Computed values

Task: estimate the r2SCAN+rVV10 result for germanium(II) selenide [R-3m].
Answer: electron density of states mass 1.2 m_e, effective density of conduction states at 300 K 3.5e+19 per cm³, distance to the next conduction band 0.37 eV, hole mass 0.52 m_e, hole density of states mass 1.0 m_e and effective density of valence states at 300 K 2.5e+19 per cm³

Task: estimate the r2SCAN result for Ca5Ge3O11 [P-1].
Answer: electron density of states mass 0.48 m_e, effective density of conduction states at 300 K 8.3e+18 per cm³, distance to the next conduction band 1.19 eV, hole mass 5.2 m_e, hole density of states mass 7.7 m_e and effective density of valence states at 300 K 5.4e+20 per cm³

Task: estimate the r2SCAN+U result for beta-cobalt(III) oxyhydroxide.
Answer: electron density of states mass 4.5 m_e, effective density of conduction states at 300 K 2.4e+20 per cm³, distance to the next conduction band 0.88 eV, hole mass 2.9 m_e, hole density of states mass 9.7 m_e and effective density of valence states at 300 K 7.6e+20 per cm³

Task: estimate the r2SCAN+U result for SnMnGeO5 [C2/c].
Answer: electron density of states mass 0.32 m_e, effective density of conduction states at 300 K 4.5e+18 per cm³, distance to the next conduction band of its spin 2.65 eV, hole mass 10 m_e, hole density of states mass 7.8 m_e and effective density of valence states at 300 K 5.5e+20 per cm³

Task: estimate the r2SCAN+rVV10 result for Fr3H2Br [P-3m1].
Answer: electron density of states mass 0.44 m_e, effective density of conduction states at 300 K 7.2e+18 per cm³, distance to the next conduction band 1.25 eV, hole mass 1.6 m_e, hole density of states mass 3.0 m_e and effective density of valence states at 300 K 1.3e+20 per cm³

Task: estimate the r2SCAN+rVV10 result for Na3Pm2AcS6 [C2/m].
Answer: electron density of states mass 1.1 m_e, effective density of conduction states at 300 K 2.7e+19 per cm³, distance to the next conduction band 0.46 eV, hole mass 1.5 m_e, hole density of states mass 4.3 m_e and effective density of valence states at 300 K 2.2e+20 per cm³

Q: What does r2SCAN+rVV10 give for C6H4N2S4 [P21/c]?
A: The electron density of states mass is 3.2 m_e, the effective density of conduction states at 300 K is 1.5e+20 per cm³, the distance to the next conduction band is 0.00 eV, the hole mass is 4.0 m_e, the hole density of states mass is 7.5 m_e and the effective density of valence states at 300 K is 5.2e+20 per cm³.

Q: What does r2SCAN give for ZnHgO2 [Pna21]?
A: The electron density of states mass is 0.34 m_e, the effective density of conduction states at 300 K is 5e+18 per cm³, the distance to the next conduction band is 2.34 eV, the hole mass is 4.1 m_e, the hole density of states mass is 12 m_e and the effective density of valence states at 300 K is 9.9e+20 per cm³.

Task: estimate the r2SCAN result for Zr3BaO4F6 [Fm-3m].
Answer: electron density of states mass 10 m_e, effective density of conduction states at 300 K 8e+20 per cm³, distance to the next conduction band 0.00 eV, hole mass 32 m_e, hole density of states mass 23 m_e and effective density of valence states at 300 K 2.8e+21 per cm³

Q: What does r2SCAN+U give for Co2BiAgF8 [Cmmm]?
A: The electron density of states mass is 1.2 m_e, the effective density of conduction states at 300 K is 3.1e+19 per cm³, the distance to the next conduction band of its spin is 0.44 eV, the hole mass is 5.1 m_e, the hole density of states mass is 13 m_e and the effective density of valence states at 300 K is 1.2e+21 per cm³.

Q: What does r2SCAN+U give for MgGe4V8O16F8 [P1]?
A: The electron density of states mass is 16 m_e, the effective density of conduction states at 300 K is 1.5e+21 per cm³, the distance to the next conduction band of its spin is 0.25 eV, the hole density of states mass is 12 m_e, the effective density of valence states at 300 K is 1e+21 per cm³ and the distance to the next valence band of its spin is 0.11 eV.

Task: estimate the r2SCAN+rVV10 result for NpIn2CsI6 [R3].
Answer: electron density of states mass 16 m_e, effective density of conduction states at 300 K 1.6e+21 per cm³, distance to the next conduction band of its spin 0.05 eV, distance to the conduction bottom of the other spin 0.78 eV, hole mass 0.73 m_e and hole density of states mass 0.43 m_e

Task: estimate the r2SCAN+U result for NbFeLi4O6 [C2].
Answer: electron density of states mass 11 m_e, effective density of conduction states at 300 K 9.2e+20 per cm³, distance to the next conduction band of its spin 0.02 eV, hole mass 4.6 m_e, hole density of states mass 6.5 m_e and effective density of valence states at 300 K 4.1e+20 per cm³

Task: estimate the r2SCAN+rVV10 result for CuK3Cl5 [Ibam].
Answer: electron density of states mass 13 m_e, effective density of conduction states at 300 K 1.1e+21 per cm³, distance to the next conduction band of its spin 0.00 eV, distance to the conduction bottom of the other spin 4.35 eV, hole mass 3.9 m_e and hole density of states mass 4.2 m_e

Task: estimate the r2SCAN+U result for RaMn(PO4)2 [C2/m].
Answer: electron density of states mass 14 m_e, effective density of conduction states at 300 K 1.3e+21 per cm³, distance to the next conduction band of its spin 0.15 eV, hole mass 2.8 m_e, hole density of states mass 3.7 m_e and effective density of valence states at 300 K 1.8e+20 per cm³

Q: What does r2SCAN+rVV10 give for C12H22B12Cl12N4 [P-1]?
A: The electron density of states mass is 1.1 m_e, the effective density of conduction states at 300 K is 2.7e+19 per cm³, the distance to the next conduction band is 0.90 eV, the hole mass is 6.7 m_e, the hole density of states mass is 5.8 m_e and the effective density of valence states at 300 K is 3.5e+20 per cm³.

Q: What does r2SCAN+rVV10 give for SnSr2S4 [P21/m]?
A: The electron density of states mass is 0.53 m_e, the effective density of conduction states at 300 K is 9.6e+18 per cm³, the distance to the next conduction band is 0.25 eV, the hole mass is 0.81 m_e, the hole density of states mass is 1.5 m_e and the effective density of valence states at 300 K is 4.4e+19 per cm³.

Task: estimate the r2SCAN+U result for VBeF4 [Cmcm].
Answer: electron density of states mass 3.0 m_e, effective density of conduction states at 300 K 1.3e+20 per cm³, distance to the next conduction band of its spin 0.00 eV, hole mass 43 m_e, hole density of states mass 22 m_e and effective density of valence states at 300 K 2.7e+21 per cm³

Task: estimate the r2SCAN+U+rVV10 result for NiPt(NH3)4(C2O4)2·4H2O [I222].
Answer: electron density of states mass 13 m_e, effective density of conduction states at 300 K 1.2e+21 per cm³, distance to the next conduction band of its spin 0.06 eV, distance to the conduction bottom of the other spin 0.00 eV, hole mass 7.1 m_e and hole density of states mass 7.6 m_e

Q: What does r2SCAN+rVV10 give for Sn3PbCl8 [Pm-3m]?
A: The electron density of states mass is 1.1 m_e, the effective density of conduction states at 300 K is 2.9e+19 per cm³, the distance to the next conduction band is 0.13 eV, the hole mass is 1.3 m_e, the hole density of states mass is 2.6 m_e and the effective density of valence states at 300 K is 1.1e+20 per cm³.

Q: What does r2SCAN+rVV10 give for RbCuPu2Se4 [Cmcm]?
A: The electron density of states mass is 5.9 m_e, the effective density of conduction states at 300 K is 3.6e+20 per cm³, the distance to the next conduction band of its spin is 0.00 eV, the hole mass is 1.8 m_e, the hole density of states mass is 2.2 m_e and the effective density of valence states at 300 K is 8.2e+19 per cm³.

Task: estimate the r2SCAN result for MgZn2MoN4 [I-42m].
Answer: electron density of states mass 0.70 m_e, effective density of conduction states at 300 K 1.5e+19 per cm³, distance to the next conduction band 0.70 eV, hole mass 1.1 m_e, hole density of states mass 1.8 m_e and effective density of valence states at 300 K 6.1e+19 per cm³

Task: estimate the r2SCAN result for rutile SnO2 [P42/mnm].
Answer: electron density of states mass 0.22 m_e, effective density of conduction states at 300 K 2.6e+18 per cm³, distance to the next conduction band 4.90 eV, hole mass 1.6 m_e, hole density of states mass 1.5 m_e and effective density of valence states at 300 K 4.7e+19 per cm³

Task: estimate the r2SCAN result for CaTi4O9 [P4/n].
Answer: electron density of states mass 2.8 m_e, effective density of conduction states at 300 K 1.2e+20 per cm³, distance to the next conduction band 0.77 eV, hole mass 4.5 m_e, hole density of states mass 11 m_e and effective density of valence states at 300 K 8.9e+20 per cm³